formula & space group & case & theory & remark & result \\
\hline
monoclinic hafnium oxide & No. 14 & S at the O position paired with Mg at the Hf position (SO–MgHf), ground-state structure at each charge state q & DD-r²SCAN & not checked against measurements & relaxation volume (charge 0) 9.8 Å³; slope of the formation energy with tensile biaxial strain in the (001) plane (charge 0) -160 meV/%; slope of the formation energy with tensile strain under uniaxial stress along [100] (charge 0) -165 meV/% \\
4H-silicon carbide & - & Re at the Si position (ReSi), ground-state structure at each charge state q & DD-r²SCAN & not checked against measurements & relaxation volume (charge -1, Fermi level at the valence band top) 7.6 Å³; relaxation volume (charge -1, Fermi level at the conduction band bottom) 7.1 Å³; slope of the formation energy with tensile biaxial strain in the (001) plane (charge -1, Fermi level at the valence band top) -175 meV/%; slope of the formation energy with tensile strain under uniaxial stress along [100] (charge -1, Fermi level at the valence band top) -70 meV/% \\
alpha-alumina & No. 167 & Cu interstitial paired with Ca at the Al position (Cu_i–Ca_Al), ground-state structure at each charge state q & DD-r²SCAN & not checked against measurements & relaxation volume (charge +2, Fermi level at the valence band top) 24.4 Å³; relaxation volume (charge +2, Fermi level at the conduction band bottom) 40.5 Å³ \\